{"compound": "α-cristobalite SiO2(101) surface with 4.9 single silanol groups per nm²", "system": "band of the O-H stretch of weakly hydrogen-bonded OH bonded to Si (the lower in wavenumber of 2 such; one mode per cell) at the reacting site before the step O-H* + Ir(EtCp)(cod) → O-Ir(cod)* + EtCpH (cod = 1,5-cyclooctadiene), A_cell = 1.6 nm²", "method": "r2SCAN+rVV10", "remark": "not checked against measurements", "IR intensity per cell from the dynamic dipole normal to the surface [km/mol]": 18}